1. Si, Zr_i center, minimum-energy configuration at every charge state: HSE06 (remark: the spin is unsure) change in formation energy at a hydrostatic volume change of -1.5% (charge +1, Fermi level at the valence band top) 148 meV, change in formation energy at a hydrostatic volume change of +1.5% (charge +1, Fermi level at the valence band top) -141 meV, change in formation energy at -2% biaxial strain in the (001) plane in the most favourable orientation (charge +1, Fermi level at the valence band top) 348 meV, change in formation energy at +2% biaxial strain in the (001) plane in the most favourable orientation (charge +1, Fermi level at the valence band top) -62 meV, change in formation energy at -1% strain under uniaxial stress along [110] in the most favourable orientation (charge +1, Fermi level at the valence band top) 128 meV, change in formation energy at +1% strain under uniaxial stress along [110] in the most favourable orientation (charge +1, Fermi level at the valence band top) -19 meV
2. 3C-CSi, O_C–P_Si complex, minimum-energy configuration at every charge state: HSE06 (remark: the pair may not be bound; not checked against measurements) change in formation energy at a hydrostatic volume change of -1.5% (charge +3, Fermi level at the valence band top) -36 meV, change in formation energy at a hydrostatic volume change of +1.5% (charge +3, Fermi level at the valence band top) 31 meV, change in formation energy at -2% biaxial strain in the (001) plane in the most favourable orientation (charge +3, Fermi level at the valence band top) 172 meV, change in formation energy at +2% biaxial strain in the (001) plane in the most favourable orientation (charge +3, Fermi level at the valence band top) 481 meV, change in formation energy at -1% strain under uniaxial stress along [110] in the most favourable orientation (charge +3, Fermi level at the valence band top) 148 meV, change in formation energy at +1% strain under uniaxial stress along [110] in the most favourable orientation (charge +3, Fermi level at the valence band top) 87 meV
3. α-Al2O3, Bi on Al's site, in its lowest form at each charge: HSE06 (remark: not checked against measurements) change in formation energy at a hydrostatic volume change of -1.5% (charge 0) 409 meV, change in formation energy at a hydrostatic volume change of +1.5% (charge 0) -400 meV, change in formation energy at -2% biaxial strain in the (001) plane (charge 0) 1132 meV, change in formation energy at +2% biaxial strain in the (001) plane (charge 0) -1059 meV, change in formation energy at -1% strain under uniaxial stress along [100] (charge 0) 192 meV, change in formation energy at +1% strain under uniaxial stress along [100] (charge 0) -192 meV
4. AlN, Pt_Al center, minimum-energy configuration at every charge state: HSE06 (remark: a doubtful electronic state; not checked against measurements) change in formation energy at a hydrostatic volume change of -1.5% (charge -1, Fermi level at the valence band top) 175 meV, change in formation energy at a hydrostatic volume change of +1.5% (charge -1, Fermi level at the valence band top) -172 meV, change in formation energy at +2% biaxial strain in the (001) plane (charge -1, Fermi level at the valence band top) -555 meV, change in formation energy at -1% strain under uniaxial stress along [100] in the most favourable orientation (charge -1, Fermi level at the valence band top) 62 meV, change in formation energy at +1% strain under uniaxial stress along [100] in the most favourable orientation (charge -1, Fermi level at the valence band top) -136 meV
5. baddeleyite-type HfO2, F_O–Va_O complex, minimum-energy configuration at every charge state: HSE06 (remark: not checked against measurements) change in formation energy at a hydrostatic volume change of -1.5% (charge -1, Fermi level at the valence band top) 27 meV, change in formation energy at a hydrostatic volume change of +1.5% (charge -1, Fermi level at the valence band top) -11 meV, change in formation energy at -2% biaxial strain in the (001) plane (charge -1, Fermi level at the valence band top) 183 meV, change in formation energy at +2% biaxial strain in the (001) plane (charge -1, Fermi level at the valence band top) -203 meV, change in formation energy at -1% strain under uniaxial stress along [100] (charge -1, Fermi level at the valence band top) 48 meV, change in formation energy at +1% strain under uniaxial stress along [100] (charge -1, Fermi level at the valence band top) -55 meV